Compound  Space group  Theory  Density [g/cm³]
YMn₃O₆  C2/m, no. 12  r²SCAN+U+rVV10  4.65